First-principles data

moly disilicide (MoSi2) in I4/mmm (C11b phase, tensile loading in the [100] direction with the other stresses relaxed, hydrostatic pressure fixed at 8 GPa, stress and strain measured from the hydrostatically loaded state) was studied in PBEsol (remark: not checked against measurements; in r2SCAN an instability sets in before the peak), where its ideal tensile strength σ_ideal at the first Cauchy stress maximum equals 40.1 GPa and its critical engineering strain ε_c at peak tensile stress equals 15 %.
elemental tantalum (Ta) in Im-3m (stretched along [100] with all other stress components relaxed to a constant 8 GPa hydrostatic pressure, stress and strain in excess of their hydrostatic values) was studied in r2SCAN (remark: not checked against measurements), where its ideal tensile strength σ_ideal at the first Cauchy stress maximum equals 15.8 GPa and its critical engineering strain ε_c at peak tensile stress equals 16.5 %.
C in Fd-3m (under a constant hydrostatic pressure of 8 GPa, in tension along [111], other stresses relaxed, stress and strain counted from the hydrostatic state) was studied in r2SCAN (remark: not checked against measurements), where its ideal tensile strength σ_ideal at the first Cauchy stress maximum equals 94.5 GPa and its critical engineering strain ε_c at peak tensile stress equals 13.8 %.
barium metatitanate (BaTiO3) in P4mm (tetragonal perovskite structure, in tension along [110], other stresses relaxed) was studied in RPBE (remark: the same calculation in r2SCAN missed its lab check; in r2SCAN the structure is unstable, or nearly so, even before it's strained; another distortion may set in much earlier; earlier instabilities weren't tested), where its ideal tensile strength σ_ideal at the first Cauchy stress maximum equals 41.7 GPa.
Within RPBE, elemental ruthenium (Ru) in P6_3/mmc (stretched along [2-1-10] with all other stress components relaxed to a constant 8 GPa hydrostatic pressure, stress and strain in excess of their hydrostatic values) (remark: not checked against measurements) is found to have an ideal tensile strength σ_ideal at the first Cauchy stress maximum of 30.4 GPa and a critical engineering strain ε_c at peak tensile stress of 12.5 %.
Within RPBE, the N interstitial at the Σ9 [1-10](114) symmetrical tilt boundary in bcc Mo (36-site bicrystal (narrowest width 4.5 Å, GBs 14 Å apart) with one N per 0.21 nm² of GB, stretched normal to the GB plane at 0 K with the lateral cell vectors frozen) (remark: not checked against measurements; usually a few % past an instability) is found to have an ideal tensile strength σ_max (peak normal stress) of 26.2 GPa.
Within r2SCAN, platinum (Pt) in Fm-3m (under [110] uniaxial tensile stress) (remark: this method missed its lab check; a lower, probably false magnetic state was set aside; sensitive to the electronic smearing) is found to have an ideal tensile strength σ_ideal at the first Cauchy stress maximum of 1.71 GPa and an ideal strength normalized by Young's modulus of 0.012.
silicon(IV) oxide (SiO2) in P3_121 (α-quartz type, under purely uniaxial tensile stress along [2-1-10]) was studied in HSE06 on r2SCAN geometries (remark: the same calculation in r2SCAN missed its lab check; in r2SCAN an instability sets in before the peak), where its ideal tensile strength estimated at the r2SCAN peak strain equals 50.3 GPa.
WSe2 in P63/mmc (2H polytype, in tension along [0001], other stresses relaxed) was studied in r2SCAN+rVV10 (remark: this method missed its lab check), where its ideal tensile strength σ_ideal at the first Cauchy stress maximum equals 1.71 GPa and its ideal strength normalized by Young's modulus equals 0.036.
interstitial O at the Σ5 (210)[001] symmetric tilt grain boundary in fcc Cu (one O atom per 0.14 nm² of boundary, pulled along its normal at 0 K with the lateral lattice held, 30-site bicrystal 3.6 Å across at its narrowest with boundaries 12 Å apart) was studied in RPBE (remark: not checked against measurements; a rearranged structure's, as it gave way in part first, so it may depend much on the loading steps; usually a few % past an instability), where its ideal tensile strength σ_max (peak normal stress) equals 7.3 GPa.
indium monophosphide (InP) in F-43m (uniaxial tension along [111] superimposed on a constant hydrostatic tensile stress of 2 GPa, other stress components relaxed, stress and strain relative to the hydrostatic state) was studied in PBEsol (remark: not checked against measurements), where its ideal tensile strength σ_ideal at the first Cauchy stress maximum equals 10.1 GPa and its critical engineering strain ε_c at peak tensile stress equals 15 %.
An ordered alloy with C substituting for 1 of 32 Si atoms in elemental silicon (Si) in Fd-3m (neutral Si31C supercell, space group I-43m, uniaxial tension along [111], all other stress components relaxed) was studied in r2SCAN (remark: not checked against measurements; earlier instabilities weren't tested; the crystal gives way abruptly), where its ideal tensile strength σ_ideal at the first Cauchy stress maximum equals 19.3 GPa and its critical engineering strain ε_c at peak tensile stress equals 12.8 %.
elemental rhodium (Rh) in Fm-3m (uniaxial tension along [111] superimposed on a constant hydrostatic tensile stress of 2 GPa, other stress components relaxed, stress and strain relative to the hydrostatic state) was studied in RPBE (remark: not checked against measurements; in r2SCAN an instability sets in before the peak), where its ideal tensile strength σ_ideal at the first Cauchy stress maximum equals 32.6 GPa and its critical engineering strain ε_c at peak tensile stress equals 20 %.
lithium metatantalate (LiTaO3) in R3c (LiNbO3-type crystal, [10-11] tensile test, cell otherwise free to relax) was studied in HSE06 on r2SCAN geometries (remark: the same calculation in r2SCAN missed its lab check; the functionals may not fail in the same way; in r2SCAN an instability sets in before the peak), where its ideal tensile strength estimated at the r2SCAN peak strain equals 14.8 GPa.
LiNbO3 in R3c (LiNbO3-type structure, in tension along [10-1-1], other stresses relaxed) was studied in HSE06 on r2SCAN geometries (remark: the same calculation in r2SCAN missed its lab check), where its ideal tensile strength estimated at the r2SCAN peak strain equals 6.61 GPa.
Within PBEsol, the Σ5 (210)[001] symmetric tilt grain boundary in fcc Ir (tension normal to the boundary at 0 K, lateral lattice fixed, 30-site bicrystal, minimum width 3.9 Å, boundary spacing 13 Å, 450 eV cutoff) (remark: not checked against measurements; a rearranged structure's, as it gave way in part first, so it may depend much on the loading steps; usually a few % past an instability) is found to have an ideal tensile strength σ_max (peak normal stress) of 35.9 GPa.
An ordered alloy with Y substituting for 1 of 2 Al atoms in aluminium nitride (AlN) in P6_3mc (wurtzite, charge-neutral AlYN2 supercell, space group P3m1, Y occupying entire (0001) planes, uniaxial tension along [0001], other stress components relaxed) was studied in HSE06 on r2SCAN geometries (remark: not checked against measurements; earlier instabilities weren't tested), where its ideal tensile strength estimated at the r2SCAN peak strain equals 26.7 GPa.
the Σ9 (221)[1-10] symmetric tilt grain boundary in CsCl-type NiAl (pulled along its normal at 0 K with the lateral lattice held, 56-site bicrystal 4.0 Å across at its narrowest with boundaries 14 Å apart, 450 eV cutoff) was studied in r2SCAN (remark: not checked against measurements; a lower structure of the boundary may exist; usually a few % past an instability), where its ideal tensile strength σ_max (peak normal stress) equals 22.6 GPa.
tantalum(III) nitride (TaN) in P-6m2 (WC structure, uniaxial tensile stress along [0001] superimposed on a constant 2 GPa hydrostatic tension, stress and strain measured from the hydrostatically prestressed state) was studied in PBEsol (remark: not checked against measurements; in r2SCAN an instability sets in before the peak), where its ideal tensile strength σ_ideal at the first Cauchy stress maximum equals 115.4 GPa and its critical engineering strain ε_c at peak tensile stress equals 32.5 %.
Within r2SCAN, tungsten silicide (WSi2) in I4/mmm (C11b-type structure, tensile axis [100], uniaxial stress state) (remark: this method missed its lab check; in r2SCAN an instability sets in before the peak) is found to have an ideal tensile strength σ_ideal at the first Cauchy stress maximum of 40.4 GPa and an ideal strength normalized by Young's modulus of 0.097.
Within PBEsol, titanium monoaluminide (TiAl) in P4/mmm (L10 structure, in tension along [001], other stresses relaxed) (remark: the same calculation in r2SCAN missed its lab check; in r2SCAN an instability sets in before the peak) is found to have an ideal tensile strength σ_ideal at the first Cauchy stress maximum of 29.8 GPa.
nickel monosilicide (NiSi) in Pnma (structure type MnP, lattice parameters b < a < c, [001] tensile test under uniaxial stress conditions) was studied in RPBE (remark: the same calculation in r2SCAN missed its lab check; the functionals may not fail in the same way; not well converged with the k-mesh, so an early peak may not be real), where its ideal tensile strength σ_ideal at the first Cauchy stress maximum equals 13.3 GPa.
Ge in Fd-3m (under a constant hydrostatic tension of 2 GPa, in tension along [100], other stresses relaxed, stress and strain counted from the hydrostatic state) was studied in RPBE (remark: not checked against measurements), where its ideal tensile strength σ_ideal at the first Cauchy stress maximum equals 11.8 GPa and its critical engineering strain ε_c at peak tensile stress equals 27.5 %.
GaN in P63mc (wurtzite structure, under a constant hydrostatic pressure of 8 GPa, in tension along [0001], other stresses relaxed, stress and strain counted from the hydrostatic state) was studied in r2SCAN (remark: not checked against measurements), where its ideal tensile strength σ_ideal at the first Cauchy stress maximum equals 44.7 GPa and its critical engineering strain ε_c at peak tensile stress equals 15.8 %.
Al3Ru2 in I4/mmm (Os2Al3-type crystal, [001] tensile test, cell otherwise free to relax) was studied in RPBE (remark: the same calculation in r2SCAN missed its lab check), where its ideal tensile strength σ_ideal at the first Cauchy stress maximum equals 14.3 GPa.
Within RPBE, Al in Fm-3m (in tension along [111], other stresses relaxed) (remark: the same calculation in r2SCAN missed its lab check; in r2SCAN an instability sets in before the peak) is found to have an ideal tensile strength σ_ideal at the first Cauchy stress maximum of 10.2 GPa.
indium metal (In) in I4/mmm (body-centred tetragonal structure, in tension along [110], other stresses relaxed) was studied in r2SCAN (remark: this method missed its lab check; in r2SCAN the structure is unstable, or nearly so, even before it's strained; so low a stress is rough, and there may be a later peak; the functionals may not fail in the same way; earlier instabilities weren't tested; the crystal gives way abruptly), where its ideal tensile strength σ_ideal at the first Cauchy stress maximum equals 0.24 GPa.
wolfram (W) in Im-3m (uniaxial tension along [111] superimposed on a constant hydrostatic tensile stress of 2 GPa, other stress components relaxed, stress and strain relative to the hydrostatic state) was studied in RPBE (remark: not checked against measurements), where its ideal tensile strength σ_ideal at the first Cauchy stress maximum equals 37.0 GPa and its critical engineering strain ε_c at peak tensile stress equals 25 %.
Within r2SCAN, magnesium monoxide (MgO) in Fm-3m (under [110] uniaxial tensile stress) (remark: this method missed its lab check; in r2SCAN an instability sets in before the peak) is found to have an ideal tensile strength σ_ideal at the first Cauchy stress maximum of 35.1 GPa and an ideal strength normalized by Young's modulus of 0.104.
Within RPBE, zinc monoxide (ZnO) in P6_3mc (hexagonal wurtzite, tensile loading parallel to [2-1-10], cell otherwise free to deform) (remark: the same calculation in r2SCAN missed its lab check) is found to have an ideal tensile strength σ_ideal at the first Cauchy stress maximum of 17.0 GPa.
aluminium arsenide (AlAs) in F-43m (under [100] uniaxial tensile stress) was studied in PBEsol (remark: the same calculation in r2SCAN missed its lab check), where its ideal tensile strength σ_ideal at the first Cauchy stress maximum equals 22.3 GPa.
Within RPBE, an ordered alloy with Be substituting for 1 of 8 Ga atoms in gallium monoarsenide (GaAs) in F-43m (neutral Ga7BeAs8 supercell, space group F-43m, uniaxial tension along [111], all other stress components relaxed) (remark: not checked against measurements; earlier instabilities weren't tested) is found to have an ideal tensile strength σ_ideal at the first Cauchy stress maximum of 9.32 GPa, a critical engineering strain ε_c at peak tensile stress of 12.5 % and a Δσ_ideal/σ_ideal(pure host) of -2.6 %.